DFT results

According to hybrid DFT (HSE06), K2LiNbO4 (I-4, No. 82) has a computed smallest valence-to-conduction band separation at the same k-point of 6.08 eV.
According to r²SCAN+rVV10, CsGdSnS4 (P2_1, No. 4) has a computed smallest valence-to-conduction band separation at the same k-point of 2.77 eV.
According to HSEsol, Cs2AgGaBr6 (I-42m, No. 121) has a computed smallest valence-to-conduction band separation at the same k-point of 4.29 eV, a crystallographic density Dx of 3.77 g/cc and an energy above the convex hull of competing phases of 51 meV per atom.
At the r²SCAN+U level, FeAuF6 (P-1, No. 2) shows a computed smallest valence-to-conduction band separation at the same k-point of 1.57 eV.
According to DFT-PBE, SnSe9 (C2, No. 5) has a computed smallest valence-to-conduction band separation at the same k-point of 0.33 eV.
According to r²SCAN+U, CaCoV2O5 (C222_1, No. 20) has a computed smallest valence-to-conduction band separation at the same k-point of 1.32 eV.
According to hybrid DFT (HSE06), Tl2Se (P31m) has a computed smallest valence-to-conduction band separation at the same k-point of 1.48 eV and a computed Eg^SOC of 1.02 eV.
According to hybrid DFT (HSE06), Ba2In6Se11 (P1, No. 1) has a computed smallest valence-to-conduction band separation at the same k-point of 2.03 eV.